With PET-OMAD-S (machine-learned potential), we obtain for a Zr substitutional on Lu in PdLuLiGe in F-43m (1 in every 8 substituted) an energy of substitution of 0.47 eV.
With PBEsol+DMFT, we obtain for Al2Cr in I41/amd a largest screened d-shell local moment in the paramagnetic phase of 2.579 Bohr magnetons and a max. d-shell μ_inst of 3.069 Bohr magnetons.
With HISS, we obtain for the (110) face of FeRbCs2F6 in Fm-3m (9.7 Å slab) a calculated band gap E_g of 6.09 eV.
With PBEsol+D3(BJ), we obtain for the (111) surface of PuGe3 in Pm-3m (4.8 Å film) (remark: not the ground state) a WF of 3.46 eV.
Calculations on a neutral Cu-on-Te antisite (next to 3 Cu and 1 In) in CuInTe2 in Pmn21 (32-atom cell, from the pure elements) with PBEsol (remark: doubtful: a label or description may not fit the structure that was computed) yield a defect formation enthalpy ΔH_f of 1.84 eV.
With PBEsol, we obtain for a Pd substitutional on Co in L12 Pt3Co (1 in every 8 substituted) a density of states within about 0.4 eV of the Fermi energy of 1.292 states/eV per atom, a spin polarization near the Fermi level of -37.33 % and a maximum local spin moment of 1.999 Bohr magnetons.
With SevenNet-l3i5 (machine-learned potential), we obtain for a neutral La monovacancy (site 3 of 3) in La8GeSe7 in I4/mmm (pure-element reservoirs, 32-atom supercell) a defect formation enthalpy ΔH_f of 2.53 eV.
With PBEsol, we obtain for the (11-20) face of SnAg3Mg4 in R-3m (7.1 Å slab) a density of states within about 0.2 eV of the Fermi energy of 0.302 states/eV per atom.